Simulation summary

ωB97M-V/C-PCM//B3LYP-D4 predicts that the aqueous cleavage of the Si-O bond of Si(OH)3-OCH3 (a cluster model of deposited SiO2) by F⁻ (3 additional explicit H₂O, etchant at 1 mol L⁻¹, associative reaction path) (remark: this method missed its lab check) has a reactant-complex free energy at 25 °C, referenced to the free reactants of 3.3 kJ mol⁻¹, a Gibbs free energy of the first transition state (Si-F bond formation) relative to the separated reactants at 25 °C of 36.2 kJ mol⁻¹, a free energy ΔG of the reaction intermediate referenced to infinitely separated reactants (adduct, 25 °C) of 20.5 kJ mol⁻¹, a Gibbs free energy ΔG at 25 °C of the second transition state, involving cleavage of the Si–O bond and 2 hydrogen transfers, referenced to infinitely separated reactants of 62.9 kJ mol⁻¹ and a relative Gibbs energy of the post-reaction complex (25 °C, separated reactants as zero) of 20.6 kJ mol⁻¹.

HSE06 gives Si on N's site next to a vacancy of N in beta-Si3N4 (P63/m) (on the N site with 3 Si neighbours at a mean 1.73 Å and the N site with 3 Si neighbours at a mean 1.74 Å, net spin 0 μB at charge +2 and 1 μB at charge +1, in a metastable form at charge +1) (remark: such energies were too low in their lab check) a classical (Franck-Condon) emission energy for radiative electron capture at charge +2 of 2.00 eV, a vertical photoionization energy for electron emission from charge state +1 of 3.88 eV, a vertical emission energy for recombination of a valence band hole with the defect in charge state +1 of 1.88 eV and an E_abs for hole photoemission to the valence band from q = +2 (vertical) of 3.77 eV.

r2SCAN + a Boltzmann size-effect model gives Mg2Cu3Si (#194) ((10-10) single crystal, transport along [-12-10], fully diffuse surface scattering (p = 0)) (remark: not checked against measurements; its bulk resistivity comes from a calculation that missed its lab check) a 295 K resistivity of a 5 nm-thick film of 19.4 uOhm cm, a 295 K resistivity of a 10 nm-thick film of 15.5 uOhm cm and a 295 K resistivity of a 20 nm-thick film of 13.1 uOhm cm.

r2SCAN-D4//ωB97X-D3(BJ) gives gas-phase dissociative attachment (e + AlCl2(PH3) → PH3 + AlCl2⁻) (remark: not checked against measurements) a thermodynamic energy threshold E_thr at 0 K of -1.50 eV.

dielectric-dependent range-separated hybrid r2SCAN gives a vacancy of S in free-standing monolayer MoSSe (Janus 2H) a charge state with the lowest formation energy at midgap E_F of 0.00 e, a highest stable charge state of 1 e and a smallest stable q (signed) of -1 e.

r2SCAN+rVV10 predicts that a full inhibitor layer of 1,2,4-triazole (bound by triazole + OH* → C2H2N3* + H2O) on OH-terminated amorphous SiO2 (4.1 OH nm⁻²) (surface cell area 1.45 nm², 3.4 molecules nm⁻²) (remark: this method missed its lab check on layers' densities and losses; one patch of a glass that a learned potential made; the full layer is unfavourable at 200 °C and 100 Pa; the slab has a lower form; this layer may not form) has a reaction energy per molecule, averaged over the layer of 0.49 eV and an energy change on re-adsorption of the most loosely bound inhibitor molecule of 0.67 eV.

r2SCAN+rVV10 with HSE06 band edges predicts that F on N's site in h-BN (P63/mmc) (in the growth that favours it most, with chemical potentials relative to the elements of -4.03 eV for F and -2.81 eV for N) (remark: not checked against measurements) has an E_form at the VBM (q = +1) of 2.99 eV, an E_form at the VBM (q = 0) of 4.38 eV, an E_form at the VBM (q = -1) of 9.29 eV and an energy of defect formation with the Fermi level at the gap centre of 4.38 eV.

LAK on r2SCAN geometries gives Be-doped InP (F-43m, 6.25% of In sites substituted, 1.2×10²¹ cm⁻³) (neutral dopants in a periodic supercell, lattice constants fixed at the undoped r2SCAN+rVV10 values, without SOC) (remark: the same calculation in HSE06 missed its lab check) a BM shift (undoped host, RBA, same hole density p) of 0.461 eV, a Drude effective mass for an equal density of holes in the rigid bands of the undoped host of 0.575 m0 and an unscreened plasma energy E_p for an equal density of holes in the frozen band structure of the undoped crystal of 1.71 eV.

HSE06 predicts that oxygen vacancy near the a-HfO2/a-In2O3 interface (6.5 Å into the amorphous In2O3 from interface 1, total charge 0, reaction: the O vacancy + H2 → 2 H on its cations) (remark: one path at one site in one model; an end point may not be fully relaxed; more than one step, with one saddle converged; the path dips below its end; not checked against measurements) has an E_a,rev of 0.79 eV.

r2SCAN+rVV10 gives rearranged bare β-Ga2O3(010) after HF adsorption to a coverage of 15.3 nm⁻² (surface area of 1.37 nm² per cell) (remark: a rebuilt layer, which a real surface needn't reach) a Q_Bader (mean) of added F bound to 2 Ga of -0.76 e and a d_F-Ga (avg.), added F bound to 2 Ga of 1.937 Å.

r2SCAN+rVV10 gives an unsupported (111) nanosheet comprising 8 cationic layers of orthorhombic Pca21-ZrO2 (polar along c, each face carrying 4 × 2 F in place of 4 O per 46 Å²) (remark: not checked against measurements) a cation layer 1 effective coordination number (layers numbered from the +P face) of 6.5, a cation layer 2 effective coordination number (layers numbered from the +P face) of 6.6, a cation layer 3 effective coordination number (layers numbered from the +P face) of 6.6, a cation layer 4 effective coordination number (layers numbered from the +P face) of 6.5, a cation layer 5 effective coordination number (layers numbered from the +P face) of 6.5 and a cation layer 6 effective coordination number (layers numbered from the +P face) of 6.4.

scalar-relativistic CCSD(T) gives the isolated neutral Zn–Rh diatomic system (zero of energy at infinitely separated atoms, lowest electronic state obtained) (remark: not checked against measurements; less sure, as one determinant describes the pair poorly) an interaction energy ΔE_int at 1.2 Å of 55.47 eV.

rev-vdW-DF2 predicts that an ordered monolayer of the phosphonic acid C12H11O3P (R-PO(OH)2 → RPO3H* + H*, R = biphenyl-4-yl, H* on a surface anion) on bare monoclinic WO3(001) (3.69 molecules per nm², 2 per cell) (remark: this kind of calculation missed its lab check; such changes were mostly too negative; protons moved, so the layer isn't quite the equation's product) has a work function change upon coating (vacuum level shift, no band bending) of -2.20 eV.

ωB97M-V//ωB97X-D3(BJ) gives the gas-phase dissociation Si2H5(NiPr2)⁻ → SiH3SiH2NCH(CH3)2⁻ + iPr (parent molecule: (diisopropylamino)disilane) (remark: not checked against measurements; the ion is at best metastable) a dissociation energy at 0 K of 0.72 eV.

PBEsol predicts that the [001]-oriented step edge on the (110) face of ruthenium aluminide (#221) (unreconstructed single-layer step, vicinal (320) surface, terrace width 10.5 Å, second most stable edge termination in PBEsol at mid-range chemical potentials, lowest-coordinated atom Ru (CN 8), deficit of 0.5 Al atoms per period relative to bulk and terraces, averaged over Al atoms with CN 10 (cutoff 3.09 Å)) has a displacement u_⊥ from the bulk lattice site (normal to the vicinal plane, positive outwards) of -0.03 Å and a mean bond-length relaxation (d − d_bulk)/d_bulk of 0.3 %.

transition-state theory with Eckart tunneling on PBE0-D3(BJ)//ωB97X-D3(BJ) gives the gas-phase protolysis TiI4 + H2O2 → Ti(OOH)I3 + HI (remark: the same calculation in ωB97M-V missed its lab check on rates) a log10(k_∞/cm³ molecule⁻¹ s⁻¹) at 100 °C of -14.7, a log10(k_∞/cm³ molecule⁻¹ s⁻¹) at 200 °C of -14.6, a log10(k_∞/cm³ molecule⁻¹ s⁻¹) at 300 °C of -14.5 and a log10(k_∞/cm³ molecule⁻¹ s⁻¹) at 400 °C of -14.4.

PBEsol gives SnS-structured monolayer GeS (at +2% strain along the zigzag axis with the other axis held, in a form with the cell's two metals shifted opposite ways, on the polar form's lattice) (remark: not checked against measurements) a relative energy (polar phase set to zero) of 88.27 meV per 4-atom cell.

r2SCAN+rVV10//rev-vdW-DF2 predicts that the decomposition step of surface-bound cyclic CH2CH2CH2CH2CH2CH2CH2CH2 to cyclic CH2CH2CH2CH2CH2CH2CH2CH plus adsorbed H on Ru(0001) (remark: not checked against measurements) has a Δ_rE for separately adsorbed species of -0.27 eV.

RPBE on rescaled r2SCAN geometries predicts that a free-standing 0.56 nm thick (10-10) film of MoP (P-6m2) (4 atomic layers, unlike faces with the top one P-terminated, 300 K, current along [0001]) (remark: not checked against measurements) has a ballistic conductance per unit width of 4.27 G₀/nm, a ballistic conductance per unit cross-sectional area of 0.586 ×10¹⁵ S/m², a ratio of ballistic conductance per cross-sectional area to that of the bulk of 0.796 and a relative conductivity σ/σ_bulk (constant-τ approximation, same τ for both) of 0.500.

r2SCAN+rVV10 predicts that hexamethyldisiloxane adsorbed on bare Cu(111) (coverage 0.67 per nm², intact) has an adsorption-induced deformation energy of the surface of 0.00 eV, an energy cost of distorting the adsorbate from its free geometry to its adsorbed geometry of 0.02 eV, an adsorbate-surface interaction energy relative to the deformed fragments of -0.77 eV and a non-local dispersion part of the adsorption energy of -0.54 eV.

transition-state theory on optB88-vdW//r2SCAN+rVV10 predicts that the reaction [C2H3O2]* + MoO2Cl2 → Cl* + [C2H3O2]MoO2Cl* at a full inhibitor layer of acetic acid (bound by AcOH → C2H3O2* + ½ H2; 7.4 per nm²), less one molecule per cell, on clean W(110) (surface cell area 1.48 nm², p = 10 Pa) (remark: not checked against measurements; from a constrained structure, not a true saddle; with estimated vibrations) has an activation energy for reaction out of the adsorbed state from the Arrhenius equation at 400 °C of 1.30 eV, a log10 of the forward rate constant from the adsorbed state (s⁻¹) at 400 °C of 3.5, a log10 k_r (reverse reaction, k_r in s⁻¹) at 400 °C of 10.7 and a log10(r_fwd / s⁻¹) per site at 400 °C, reverse reaction neglected of -2.4.

r2SCAN predicts that the Mn_Rh substitutional defect at the coincidence interface between RhAl(110) and O-terminated SiO2(0001) (α-quartz) (1 solute per 1.25 nm², 10:6 surface unit cell match, twist angle 0°, SiO2 strain 0.9% and -1.1%) (remark: this method missed its lab check; an idealized interface, with no sites tried inside the SiO2; the partner has distorted; the conductor would break within itself first; the fracture surfaces are metastable; the bare oxygen-rich face may have a lower form) has a Rice-Wang ΔW_sep per solute, solute retained on the cleaved RhAl surface (< 0 embrittling) of 0.60 eV and a solute-induced change in the work of separation per unit area, with the solute left on the RhAl fracture surface of 0.08 J/m2.

ωB97M-V//ωB97X-D3(BJ) gives gaseous TaCl5(py) (name: pentachloro(pyridine)tantalum) a Ta 5d AO contribution to the excess-electron MO (optimized anion) of 68 %, a Cl 3p AO contribution to the excess-electron MO (optimized anion) of 22 %, a fraction of the excess-electron orbital not spanned by the occupied free-atom shells at the anion equilibrium geometry of 6 % and a √⟨r²⟩ of the excess-electron orbital at the anion's equilibrium structure of 1.8 Å.

B2GP-PLYP-D3(BJ)//ωB97X-D3(BJ) predicts that the gas-phase dissociative electron attachment e⁻ + InMe2(NSi2H6) → InMe2 + NSi2H6⁻ (remark: not checked against measurements) has a thermodynamic energy threshold E_thr at 0 K of 0.87 eV.